crystal	system	method	remark	reactive adsorption energy from the gas (negative if exothermic) [eV]
atomic O adsorbed on α-cristobalite SiO2(101) with 4.9 Si-H per nm²	coverage 0.61 per nm², reacted: OH (with H from the surface, on Si)	RPBE-D3//r2SCAN+rVV10	not checked against measurements; other products may be lower	-6.12
EtSH adsorbed on hydroxylated hexagonal La2O3(0001), with 10.0 OH per nm²	coverage 0.83 per nm², reacted: split into C2H5S (on La) and H (on O), 1 S-H bond opened	HSE06-D3//r2SCAN+rVV10	not checked against measurements; one of several forms of this termination; the surface is metastable, as it has a lower form; other products may be lower	-1.41
SiH(NMe2)3 adsorbed on bare Pt(111)	coverage 0.94 per nm², reacted: split into SiC6H18N3 (on Pt) and H (on Pt), 1 Si-H bond opened	rev-vdW-DF2	the same calculation in r2SCAN+rVV10 missed its lab check; other products may be lower	-2.99
EtSH adsorbed on bare monoclinic HfO2(001)	coverage 0.95 per nm², reacted: split into C2H5S (on Hf) and H (on O), 1 S-H bond opened	HSE06-D3//r2SCAN+rVV10	not checked against measurements; the surface is metastable, as it has a lower form; other products may be lower	-2.14
AlMe3 adsorbed on bare rutile TiO2(110)	coverage 0.87 per nm², reacted: split into AlCH3 (on O) and C2H6 (unbound), 2 Al-C bonds opened and 1 C-C bond formed	RPBE-D3//r2SCAN+rVV10	not checked against measurements; depends on the slab's thickness; counts from the monomer, though the vapour can be largely dimers; other products may be lower	-3.16
AlMe2(OiPr) adsorbed on bare bixbyite In2O3(111)	coverage 0.56 per nm², reacted: split into AlC4H10O (on In and O) and CH3 (on O), 1 Al-C bond opened	rev-vdW-DF2//r2SCAN+rVV10	not checked against measurements; electrons probably enter the slab's conduction band, so it's sensitive to the cell and method; counts from the monomer, though the vapour can be largely dimers; other products may be lower	-3.46
MoO2Cl2 adsorbed on the clean Rh(111) surface	coverage 1.01 per nm², reacted: split into MoO2Cl (on Rh) and Cl (on Rh), 1 Mo-Cl bond opened	rev-vdW-DF2	the same calculation in r2SCAN+rVV10 missed its lab check; other products may be lower	-2.72
HfI4 on non-crystalline Si3N4 with surface densities of 4.3 NH2 and 4.3 NH per nm²	coverage 0.86 per nm², reacted: split into HfI3 (on N) and I (on Si), 1 Hf-I bond opened	ωB97M-V//r2SCAN+rVV10	not checked against measurements; one small patch, and a learned potential made the glass; the surface is metastable, as it has a lower form; other products may be lower	-2.44
As(OEt)3 adsorbed on bare Cu(111)	coverage 0.67 per nm², reacted: split into C4H10AsO2 (on Cu) and C2H5O (on Cu), 1 As-O bond opened	r2SCAN+rVV10	this method missed its lab check; other products may be lower	-1.80
SiI4 adsorbed on a bare NiAl(110) slab	coverage 1.08 per nm², reacted: split into Si (on Al and Ni) and 4 × I (on Al and Ni), 4 I-Si bonds opened	r2SCAN+rVV10	this method missed its lab check; other products may be lower	-3.71
hexafluorobutadiene adsorbed on bare NiSi(010), in the setting Pnma, whose b is the shortest axis	coverage 0.89 per nm², reacted: split into C4F5 (on Ni and Si) and F (on Si), 1 C-F bond opened	r2SCAN+rVV10	not checked against measurements; the thin slab distorts; the surface is metastable, as it has a lower form; other products may be lower	-4.71
WF6 adsorbed on the fluorinated wurtzite ZnO(10-10) surface with a surface F density of 11.9 nm⁻²	coverage 0.75 per nm², reacted: split into WF5 (on O and Zn) and F (on Zn), 1 W-F bond opened	HSE06-D3//r2SCAN+rVV10	not checked against measurements; the surface is metastable, as it has a lower form; other products may be lower	-0.87
HBr adsorbed at a hydroxylated β-Ga2O3(010) surface with 5.8 singly coordinated and 5.8 bridging OH per nm²	coverage 0.73 per nm², reacted: split into Br (on Ga) and H (on O), 1 Br-H bond opened	ωB97M-V//r2SCAN+rVV10	not checked against measurements; other products may be lower	-1.49
Mo(C6H6)2 adsorbed on a bare Cu2O(111) slab	coverage 0.81 per nm², reacted: split into MoC6H6O (with O from the surface, on O) and C6H6 (on Cu), 6 Mo-C bonds opened	HSE06-D3//r2SCAN+rVV10	not checked against measurements; other products may be lower	-2.75
adsorbed HI on the NH-terminated TiN(111) surface, with NH groups occupying all of the next N positions	coverage 1.08 per nm², reacted: split into I (unbound) and H (on N), 1 I-H bond opened	vdW-DF2	not checked against measurements; an idealized termination; other products may be lower	-0.78
H2Se adsorbed on bare W(110)	coverage 0.88 per nm², reacted: split into Se (on W) and 2 × H (on W), 2 Se-H bonds opened	RPBE	the same calculation in r2SCAN+rVV10 missed its lab check; other products may be lower	-4.30
Ta(NMe2)5 adsorbed on Ir(111), with a quarter layer of O in fcc hollows (2×2)	coverage 0.98 per nm², reacted: split into TaC10H28N5 (on Ir and O) and 2 × H (on Ir), 3 C-H bonds opened and 1 N-H bond formed	rev-vdW-DF2	not checked against measurements; other products may be lower	-2.34
AlMe2Cl adsorbed on GaN(10-10), with one F on each top Ga and one H on each top N	coverage 1.01 per nm², reacted: split into AlCH3FCl (with F from the surface, on F) and CH3 (on Ga), 1 Al-C bond opened	rev-vdW-DF2//r2SCAN+rVV10	not checked against measurements; counts from the monomer, though the vapour can be largely dimers; other products may be lower	-2.35
SiCl4 adsorbed on clean Si(100)-(2×2), primitive cell, buckled dimers	coverage 0.85 per nm², reacted: split into SiCl3 (on Si) and Cl (on Si), 1 Si-Cl bond opened	r2SCAN+rVV10	this method missed its lab check; other products may be lower	-2.58
SiMe3F adsorbed on bare Co(0001)	coverage 1.19 per nm², reacted: split into SiC2H6F (on Co) and CH3 (on Co), 1 Si-C bond opened	r2SCAN+rVV10	this method missed its lab check; other products may be lower	-0.91
TMA on the clean AlN(10-10) surface	coverage 1.08 per nm², reacted: split into AlC2H6 (on Al and N) and CH3 (on Al), 1 Al-C bond opened	ωB97M-V//r2SCAN+rVV10	not checked against measurements; counts from the monomer, though the vapour can be largely dimers; other products may be lower	-3.55
HfCp2Me2 adsorbed on bare α-MoO3(010)	coverage 0.77 per nm², reacted: its Hf on 1 O, rearranged, and in the adsorbate 1 Hf-C bond opened and 1 Hf-H and 1 C-C bonds formed	rev-vdW-DF2//r2SCAN+rVV10	not checked against measurements; electrons probably enter the slab's conduction band, so it's sensitive to the cell and method; other products may be lower	-3.26
HfCl4 on Ge(100)-(2×1) bearing an OH–H pair on every dimer in the same-side (non-alternating) arrangement along the row	coverage 0.78 per nm², reacted: split into HfOHCl3 (with OH from the surface, on O) and Cl (on Ge), 1 Hf-Cl bond opened	ωB97M-V//r2SCAN+rVV10	not checked against measurements; other products may be lower	-1.90
N2O/H/Si0.5Ge0.5(100)-(2×1) with 1 ML H, i.e. one H per surface dimer atom	coverage 0.82 per nm², reacted: split into N2 (unbound) and O (on Si), 1 N-O bond opened	HSE06-D3//r2SCAN+rVV10	not checked against measurements; one random arrangement of the alloy; other products may be lower	-4.12